Calculated properties

Within r2SCAN, CsZn₄As₃ [P4/mmm, #123] is found to have an elastic constant (C11) of 98.2 GPa, an elastic constant (C12) of 13.4 GPa, an elastic constant (C13) of 19.6 GPa, an elastic constant (C33) of 54.0 GPa, an elastic constant (C44) of 20.2 GPa and an elastic constant (C66) of 18.4 GPa.
Within r2SCAN, La₃Pd₄Al₂ [C2/m, #12] is found to have an elastic constant (C44) of 32.6 GPa, an elastic constant (C55) of 22.6 GPa, an elastic constant (C66) of 14.2 GPa, an elastic constant (C15) of -3.4 GPa, an elastic constant (C25) of -7.3 GPa and an elastic constant (C35) of 8.9 GPa.
Sr2Co2CP2 [C2/m] was studied in r2SCAN, where its elastic constant (C46) equals 8.3 GPa.
C₁₂H₂₄N₃O₁₂Tb [R3, #146] was studied in r2SCAN+rVV10, where its elastic constant (C15) equals -1.0 GPa.
Within r2SCAN, Sc₆CS₅ [C2/m, #12] is found to have an elastic constant (C46) of 16.0 GPa.
Within r2SCAN+rVV10, Zn(BF4)2 [C2/c] is found to have an elastic constant (C44) of 10.5 GPa, an elastic constant (C55) of 14.7 GPa, an elastic constant (C66) of 6.9 GPa, an elastic constant (C15) of -12.2 GPa, an elastic constant (C25) of -2.1 GPa and an elastic constant (C35) of 0.7 GPa.
La3YNi4 [Pmm2] was studied in r2SCAN, where its elastic constant (C11) equals 85.4 GPa, its elastic constant (C12) equals 49.0 GPa, its elastic constant (C13) equals 44.8 GPa, its elastic constant (C22) equals 83.9 GPa, its elastic constant (C23) equals 59.7 GPa and its elastic constant (C33) equals 65.5 GPa.
Ba₃Sn₂VO₉ [C2/m, #12] was studied in r2SCAN+U, where its elastic constant (C11) equals 306 GPa, its elastic constant (C12) equals 91.5 GPa, its elastic constant (C13) equals 92.5 GPa, its elastic constant (C22) equals 298 GPa, its elastic constant (C23) equals 83.5 GPa and its elastic constant (C33) equals 304 GPa.
Within r2SCAN, Ta2PtAl3 [R-3m] is found to have an elastic constant (C11) of 342 GPa, an elastic constant (C12) of 97.3 GPa, an elastic constant (C13) of 118 GPa, an elastic constant (C33) of 407 GPa, an elastic constant (C44) of 129 GPa and an elastic constant (C14) of -1.4 GPa.
Within r2SCAN, GdPt [Pnma, #62] is found to have an elastic constant (C11) of 128 GPa, an elastic constant (C12) of 94.1 GPa, an elastic constant (C13) of 76.7 GPa, an elastic constant (C22) of 152 GPa, an elastic constant (C23) of 102 GPa and an elastic constant (C33) of 157 GPa.
Within r2SCAN, lithium zinc orthosilicate (Li₂ZnSiO₄) [P2₁/c, #14] is found to have an elastic constant (C44) of 50.2 GPa, an elastic constant (C55) of 59.8 GPa, an elastic constant (C66) of 48.6 GPa, an elastic constant (C15) of 4.3 GPa, an elastic constant (C25) of 3.8 GPa and an elastic constant (C35) of 6.1 GPa.
Within r2SCAN+rVV10, K3Ba2US6 [C2/m] is found to have an elastic constant (C46) of 4.3 GPa.
Zr3Mn4Ge4 [Immm] was studied in r2SCAN, where its elastic constant (C44) equals 73.7 GPa, its elastic constant (C55) equals 80.5 GPa and its elastic constant (C66) equals 99.0 GPa.
Within r2SCAN, ZrMnFeSi2 [I-4m2] is found to have an elastic constant (C11) of 189 GPa, an elastic constant (C12) of 127 GPa, an elastic constant (C13) of 82.1 GPa, an elastic constant (C33) of 264 GPa, an elastic constant (C44) of 101 GPa and an elastic constant (C66) of 129 GPa.
Fe₂B₇ [Pbam, #55] was studied in r2SCAN, where its elastic constant (C11) equals 680 GPa, its elastic constant (C12) equals 157 GPa, its elastic constant (C13) equals 153 GPa, its elastic constant (C22) equals 448 GPa, its elastic constant (C23) equals 117 GPa and its elastic constant (C33) equals 474 GPa.
MgMnP₂O₇ [P1̄, #2] was studied in r2SCAN+U, where its elastic constant (C24) equals -27.7 GPa, its elastic constant (C25) equals 5.5 GPa, its elastic constant (C26) equals -10.5 GPa, its elastic constant (C34) equals -45.4 GPa, its elastic constant (C35) equals 14.2 GPa and its elastic constant (C36) equals -17.8 GPa.
Within r2SCAN, VNi₆ [R3̄m, #166] (remark: elastically unstable) is found to have an elastic constant (C11) of 381 GPa, an elastic constant (C12) of 184 GPa, an elastic constant (C13) of 124 GPa, an elastic constant (C33) of 443 GPa, an elastic constant (C44) of 37.2 GPa and an elastic constant (C14) of 77.7 GPa.
Ca₂CuAuN [P4/mmm, #123] was studied in r2SCAN, where its elastic constant (C11) equals 134 GPa, its elastic constant (C12) equals 31.5 GPa, its elastic constant (C13) equals 47.4 GPa, its elastic constant (C33) equals 193 GPa, its elastic constant (C44) equals 33.4 GPa and its elastic constant (C66) equals 26.2 GPa.
Sr5Mo2N7 [P-1] was studied in r2SCAN, where its elastic constant (C45) equals 4.1 GPa, its elastic constant (C46) equals 1.4 GPa and its elastic constant (C56) equals 5.9 GPa.
Within r2SCAN, Mn₃IrGe [P2₁3, #198] is found to have an elastic constant (C11) of 214 GPa, an elastic constant (C12) of 97.3 GPa and an elastic constant (C44) of 70.0 GPa.
Mn₃O₄F₂ [C2/m, #12] was studied in r2SCAN+U, where its elastic constant (C46) equals -4.3 GPa.
Within r2SCAN, V₄C₂P [Cmcm, #63] is found to have an elastic constant (C11) of 408 GPa, an elastic constant (C12) of 181 GPa, an elastic constant (C13) of 174 GPa, an elastic constant (C22) of 353 GPa, an elastic constant (C23) of 192 GPa and an elastic constant (C33) of 413 GPa.
Within r2SCAN, Pd6ZnSb [P4/mmm] is found to have an elastic constant (C11) of 201 GPa, an elastic constant (C12) of 147 GPa, an elastic constant (C13) of 153 GPa, an elastic constant (C33) of 193 GPa, an elastic constant (C44) of 71.4 GPa and an elastic constant (C66) of 63.1 GPa.
Within r2SCAN, Sr₂IrPdGa₄ [Amm2, #38] is found to have an elastic constant (C11) of 91.7 GPa, an elastic constant (C12) of 72.7 GPa, an elastic constant (C13) of 34.2 GPa, an elastic constant (C22) of 128 GPa, an elastic constant (C23) of 32.1 GPa and an elastic constant (C33) of 80.6 GPa.
Within r2SCAN, In2Si2O7 [C2/m] is found to have an elastic constant (C46) of 1.2 GPa.
Mn₄Zn₂CN [P3̄m1, #164] was studied in r2SCAN, where its elastic constant (C11) equals 242 GPa, its elastic constant (C12) equals 48.5 GPa, its elastic constant (C13) equals 54.3 GPa, its elastic constant (C33) equals 233 GPa, its elastic constant (C44) equals 84.3 GPa and its elastic constant (C14) equals -3.0 GPa.
Within r2SCAN, Y3Ag4Ga2 [C2/m] is found to have an elastic constant (C46) of -2.2 GPa.
Within r2SCAN, Sr₂AgAu₂ [Immm, #71] is found to have an elastic constant (C44) of 20.0 GPa, an elastic constant (C55) of 22.9 GPa and an elastic constant (C66) of 27.6 GPa.
Rh6AuIn5 [Cmmm] was studied in r2SCAN, where its elastic constant (C11) equals 286 GPa, its elastic constant (C12) equals 97.4 GPa, its elastic constant (C13) equals 146 GPa, its elastic constant (C22) equals 286 GPa, its elastic constant (C23) equals 143 GPa and its elastic constant (C33) equals 236 GPa.
La₆P₅Te [C2/m, #12] was studied in r2SCAN+rVV10, where its elastic constant (C46) equals 20.1 GPa.
CaLaSeS [R3m, #160] was studied in r2SCAN+rVV10, where its elastic constant (C11) equals 118 GPa, its elastic constant (C12) equals 34.6 GPa, its elastic constant (C13) equals 51.3 GPa, its elastic constant (C33) equals 103 GPa, its elastic constant (C44) equals 56.6 GPa and its elastic constant (C14) equals 21.3 GPa.
Mg₅Pd₄Pt [P4/mmm, #123] was studied in r2SCAN (remark: elastically unstable), where its elastic constant (C11) equals 111 GPa, its elastic constant (C12) equals 128 GPa, its elastic constant (C13) equals 85.5 GPa, its elastic constant (C33) equals 166 GPa, its elastic constant (C44) equals 61.0 GPa and its elastic constant (C66) equals 73.4 GPa.